crystal, space group, case, functional, remark, result
NaCl-type praseodymium(II) oxide(100), -, -, r2SCAN, -, adsorption energy of the undissociated NH3 molecule with the r²SCAN meta-GGA -0.77 eV
2H-copper(I) aluminate, #194, -, "the study of doping limits (r2SCAN, against HSE06's band edges)", -, "n-type doping limit below the CBM 1.27 eV; Fermi-level limit for hole doping, measured upward from the top of the valence band -1.50 eV"
KZr2V3O12, #167, -, r2SCAN, -, rigidity modulus 36 GPa; Young's modulus 94 GPa
Sr4Ga6O12(O2), #160, (01-12) face, r2SCAN, -, E_surf 1.07 J/m^2
B2 TaMo(211), -, -, r2SCAN, -, work function 3.97 eV
GdTi4C2O4, Cmc21, (130) surface, r2SCAN, -, work function 2.45 eV
Si9O17, #144, -, DD-r2SCANH, -, calculated E_gap 5.28 eV
Cs2NaAlAs2(100), #72, -, band alignment in G0W0 (on r2SCAN's bands), a learned potential puts a cut that couldn't be used 0.08 J/m² lower, G0W0 ionization potential 3.33 eV; G0W0 electron affinity 0.80 eV
CdZnGe2N4, #7, -, HSE06+D3, -, magnetic moment 0.00 μB per atom
TiW2Al, #225, -, r2SCAN, -, volume per atom 15.5 Å³/atom
Mg27PtSe26, F-43m, -, HSEsol, -, volume per atom 25.9 Å³/atom
TiAg2Al5, #139, -, r2SCAN, -, magnetic moment 0.00 μB per atom